## polar Pca2₁ Hf0.5Zr0.5O2 with cation-site Gd and anion-site F fractions of 3.12% and 1.56% respectively, no applied stress, one quasirandom Zr16Hf15GdO63F supercell, single-domain homogeneous reversal by way of the T phase (P4_2/nmc)
r²SCAN results
remark: the same calculation in r2SCAN+rVV10 missed its lab check; real films switch at far lower fields
homogeneous-switching coercive field from the path's steepest slope, forward: 12.7 MV/cm
theoretical intrinsic coercivity from the steepest slope of the polarization-reversal path, backward: 13.2 MV/cm

## Pca2₁ Hf0.5Zr0.5O2 with 6.25% Al on cation sites, compensated by vacancies on 1.56% of O sites, 0% biaxially strained (111) film, disorder represented by a single Hf15Zr15Al2O63 SQS, concerted polarization flip along the tetragonal pathway
LDA results
remark: the same calculation in r2SCAN+rVV10 missed its lab check; the tetragonal structure is distorted; real films switch at far lower fields
homogeneous-switching coercive field from the path's steepest slope, forward: 8.3 MV/cm
theoretical intrinsic coercivity from the steepest slope of the polarization-reversal path, backward: 5.7 MV/cm

## Pca2₁ ZrO2 with 6.25% Gd on cation sites, compensated by vacancies on 1.56% of O sites, -3% biaxially strained (001) film, disorder represented by a single Zr30Gd2O63 SQS, concerted polarization flip along the tetragonal pathway
GGA-PBEsol results
remark: the same calculation in r2SCAN+rVV10 missed its lab check; real films switch at far lower fields
homogeneous-switching coercive field from the path's steepest slope, forward: 9.5 MV/cm
theoretical intrinsic coercivity from the steepest slope of the polarization-reversal path, backward: 6.7 MV/cm

## Pca2₁ HfO2 with Zr on 75% of cation sites, the dopants filling neighbouring cation planes one after another along b, zero stress, Zr24Hf8O64 supercell, homogeneous switching via Pbcm with O atoms crossing the cation planes
r²SCAN results
remark: the same calculation in r2SCAN+rVV10 missed its lab check; real films switch at far lower fields
homogeneous-switching coercive field from the path's steepest slope, forward: 15.6 MV/cm
theoretical intrinsic coercivity from the steepest slope of the polarization-reversal path, backward: 15.6 MV/cm

## cation-codoped polar orthorhombic Hf0.5Zr0.5O2 containing In (6.25% of cation sites) and Ta (6.25% of cation sites), 0 GPa, one Hf14Zr14In2Ta2O64 quasirandom supercell, spatially uniform +P to −P switching, cross-plane oxygen motion through Pbcm
GGA-PBEsol results
remark: the same calculation in r2SCAN+rVV10 missed its lab check; real films switch at far lower fields
homogeneous-switching coercive field from the path's steepest slope, forward: 16.3 MV/cm
theoretical intrinsic coercivity from the steepest slope of the polarization-reversal path, backward: 16.1 MV/cm

## polar orthorhombic (Pca21) ZrO2 with Sc on 6.25% of the cation sites and compensating vacancies on 1.56% of the O sites, (001) film at +2% biaxial strain, one quasi-random Zr30Sc2O63 cell, uniform polarization reversal with oxygen crossing the cation planes, through Pbcm
r²SCAN+rVV10 results
remark: this method missed its lab check; real films switch at far lower fields
homogeneous-switching coercive field from the path's steepest slope, forward: 14.3 MV/cm
theoretical intrinsic coercivity from the steepest slope of the polarization-reversal path, backward: 14.1 MV/cm

## polar orthorhombic (Pca21) Hf0.5Zr0.5O2 with Sc on 6.25% of the cation sites and compensating vacancies on 1.56% of the O sites, (111) film at -1% biaxial strain, one quasi-random Hf15Zr15Sc2O63 cell, uniform polarization reversal with the polar and spacer layers swapping roles
LDA results
remark: the same calculation in r2SCAN+rVV10 missed its lab check; real films switch at far lower fields
homogeneous-switching coercive field from the path's steepest slope, forward: 10.8 MV/cm
theoretical intrinsic coercivity from the steepest slope of the polarization-reversal path, backward: 9.9 MV/cm

## polar orthorhombic (Pca21) ZrO2 with Sr on 3.12% of the cation sites and compensating vacancies on 1.56% of the O sites, (001) film at +2% biaxial strain, one quasi-random Zr31SrO63 cell, uniform polarization reversal with oxygen crossing the cation planes, through Pbcm
r²SCAN results
remark: the same calculation in r2SCAN+rVV10 missed its lab check; real films switch at far lower fields
homogeneous-switching coercive field from the path's steepest slope, forward: 15.1 MV/cm
theoretical intrinsic coercivity from the steepest slope of the polarization-reversal path, backward: 15.1 MV/cm

## polar orthorhombic (Pca21) Hf0.5Zr0.5O2 with Sc on 6.25% of the cation sites, compensating vacancies on 1.56% of the O sites and uncompensated vacancies on 1.56% of the O sites, stress-free, one quasi-random Hf15Zr15Sc2O62 cell, uniform polarization reversal through the tetragonal structure
LDA results
remark: the same calculation in r2SCAN+rVV10 missed its lab check; real films switch at far lower fields
homogeneous-switching coercive field from the path's steepest slope, forward: 10.6 MV/cm
theoretical intrinsic coercivity from the steepest slope of the polarization-reversal path, backward: 9.3 MV/cm

## polar Pca2₁ HfO2 with cation-site Nb and anion-site N fractions of 12.5% and 6.25% respectively, no applied stress, one quasirandom Hf28Nb4O60N4 supercell, single-domain homogeneous reversal by way of the T phase (P4_2/nmc)
r²SCAN results
remark: the same calculation in r2SCAN+rVV10 missed its lab check; the tetragonal structure is distorted; real films switch at far lower fields
homogeneous-switching coercive field from the path's steepest slope, forward: 15.0 MV/cm
theoretical intrinsic coercivity from the steepest slope of the polarization-reversal path, backward: 15.8 MV/cm

## Ga-doped wurtzite Al0.67Sc0.33N with Ga on 8.33% of cation sites, film orientation (0001), biaxial strain +2%, one Al28Sc16Ga4N48 SQS, switching path: uniform, via layered hexagonal
LDA results
remark: the same calculation in r2SCAN+rVV10 missed its lab check; real films switch at far lower fields
homogeneous-switching coercive field from the path's steepest slope, forward: 11.2 MV/cm
theoretical intrinsic coercivity from the steepest slope of the polarization-reversal path, backward: 11.0 MV/cm

## cation-codoped polar orthorhombic ZrO2 containing Lu (3.12% of cation sites) and Ta (3.12% of cation sites), no applied stress, one quasirandom Zr30LuTaO64 supercell, single-domain homogeneous reversal by way of the T phase (P4_2/nmc)
r²SCAN results
remark: the same calculation in r2SCAN+rVV10 missed its lab check; real films switch at far lower fields
homogeneous-switching coercive field from the path's steepest slope, forward: 10.3 MV/cm
theoretical intrinsic coercivity from the steepest slope of the polarization-reversal path, backward: 10.3 MV/cm

## Ge-alloyed polar Pca2₁ Hf0.5Zr0.5O2 with Ge on 9.38% of cation sites, 0 GPa, one Zr15Hf14Ge3O64 quasirandom supercell, spatially uniform +P to −P switching, cross-plane oxygen motion through Pbcm
r²SCAN results
remark: the same calculation in r2SCAN+rVV10 missed its lab check; real films switch at far lower fields
homogeneous-switching coercive field from the path's steepest slope, forward: 20.3 MV/cm
theoretical intrinsic coercivity from the steepest slope of the polarization-reversal path, backward: 20.5 MV/cm

## In-doped wurtzite AlN with In on 25% of cation sites, fully relaxed, one Al36In12N48 SQS, uniform switching through the layered hexagonal (P6_3/mmc) structure
r²SCAN results
remark: the same calculation in r2SCAN+rVV10 missed its lab check; real films switch at far lower fields
homogeneous-switching coercive field from the path's steepest slope, forward: 37.7 MV/cm
theoretical intrinsic coercivity from the steepest slope of the polarization-reversal path, backward: 36.9 MV/cm

## Pca2₁ ZrO2 with 6.25% Sm on cation sites, compensated by vacancies on 1.56% of O sites, all stresses relaxed to zero, one SQS model Zr30Sm2O63, homogeneous (not domain-wall) switching with polar and spacer layers swapped
r²SCAN+rVV10 results
remark: this method missed its lab check; real films switch at far lower fields
homogeneous-switching coercive field from the path's steepest slope, forward: 7.8 MV/cm
theoretical intrinsic coercivity from the steepest slope of the polarization-reversal path, backward: 4.6 MV/cm

## Pca2₁ Hf0.5Zr0.5O2 with 6.25% Mn on cation sites, compensated by vacancies on 3.12% of O sites, all stresses relaxed to zero, one SQS model Hf15Zr15Mn2O62, homogeneous (not domain-wall) switching with polar and spacer layers swapped
r²SCAN+rVV10 results
remark: this method missed its lab check; real films switch at far lower fields
homogeneous-switching coercive field from the path's steepest slope, forward: 10.0 MV/cm
theoretical intrinsic coercivity from the steepest slope of the polarization-reversal path, backward: 6.5 MV/cm

## polar orthorhombic (Pca21) ZrO2 with Ba on 3.12% of the cation sites and compensating vacancies on 1.56% of the O sites, (111) film at -2% biaxial strain, one quasi-random Zr31BaO63 cell, uniform polarization reversal with oxygen crossing the cation planes, through Pbcm
r²SCAN+rVV10 results
remark: this method missed its lab check; real films switch at far lower fields
homogeneous-switching coercive field from the path's steepest slope, forward: 13.3 MV/cm
theoretical intrinsic coercivity from the steepest slope of the polarization-reversal path, backward: 15.2 MV/cm

## wurtzite-type Al0.75Sc0.25N with calcium substituted on 2.08% and hafnium on 2.08% of the cation sites, fully relaxed, one Al34Sc12HfCaN48 SQS, uniform switching through the layered hexagonal (P6_3/mmc) structure
r²SCAN results
remark: the same calculation in r2SCAN+rVV10 missed its lab check; real films switch at far lower fields
homogeneous-switching coercive field from the path's steepest slope, forward: 18.1 MV/cm
theoretical intrinsic coercivity from the steepest slope of the polarization-reversal path, backward: 17.0 MV/cm

## Pca2₁ ZrO2 with 6.25% Fe on cation sites, compensated by vacancies on 1.56% of O sites, 0 GPa, one Zr30Fe2O63 quasirandom supercell, spatially uniform +P to −P switching, cross-plane oxygen motion through Pbcm
r²SCAN results
remark: the same calculation in r2SCAN+rVV10 missed its lab check; real films switch at far lower fields
homogeneous-switching coercive field from the path's steepest slope, forward: 13.8 MV/cm
theoretical intrinsic coercivity from the steepest slope of the polarization-reversal path, backward: 13.0 MV/cm

## wz-AlN:Y (8.33 at.% of cations) with Y in unbroken [0001] columns, Al44Y4N48 cell relaxed to zero stress, spatially uniform P reversal passing through the layered hexagonal configuration
LDA results
remark: the same calculation in r2SCAN+rVV10 missed its lab check; real films switch at far lower fields
homogeneous-switching coercive field from the path's steepest slope, forward: 29.8 MV/cm
theoretical intrinsic coercivity from the steepest slope of the polarization-reversal path, backward: 29.7 MV/cm

## La-doped wurtzite AlN with La on 25% of cation sites, fully relaxed, one Al36La12N48 SQS, uniform switching through the layered hexagonal (P6_3/mmc) structure
GGA-PBEsol results
remark: the same calculation in r2SCAN+rVV10 missed its lab check; real films switch at far lower fields
homogeneous-switching coercive field from the path's steepest slope, forward: 34.9 MV/cm
theoretical intrinsic coercivity from the steepest slope of the polarization-reversal path, backward: 34.8 MV/cm

## polar orthorhombic (Pca21) ZrO2 with Cr on 6.25% of the cation sites and compensating vacancies on 1.56% of the O sites, stress-free, one quasi-random Zr30Cr2O63 cell, uniform polarization reversal with oxygen crossing the cation planes, through Pbcm
r²SCAN results
remark: the same calculation in r2SCAN+rVV10 missed its lab check; real films switch at far lower fields
homogeneous-switching coercive field from the path's steepest slope, forward: 17.6 MV/cm
theoretical intrinsic coercivity from the steepest slope of the polarization-reversal path, backward: 17.8 MV/cm

## Y-doped wurtzite Al0.75Sc0.25N with Y on 8.33% of cation sites, film orientation (0001), biaxial strain +1%, one Al32Sc12Y4N48 SQS, switching path: uniform, via layered hexagonal
LDA results
remark: the same calculation in r2SCAN+rVV10 missed its lab check; real films switch at far lower fields
homogeneous-switching coercive field from the path's steepest slope, forward: 18.3 MV/cm
theoretical intrinsic coercivity from the steepest slope of the polarization-reversal path, backward: 16.9 MV/cm

## cation-codoped polar orthorhombic ZrO2 containing Lu (12.5% of cation sites) and Nb (12.5% of cation sites), 0 GPa, one Zr24Lu4Nb4O64 quasirandom supercell, spatially uniform +P to −P switching, cross-plane oxygen motion through Pbcm
GGA-PBEsol results
remark: the same calculation in r2SCAN+rVV10 missed its lab check; real films switch at far lower fields
homogeneous-switching coercive field from the path's steepest slope, forward: 14.6 MV/cm
theoretical intrinsic coercivity from the steepest slope of the polarization-reversal path, backward: 15.2 MV/cm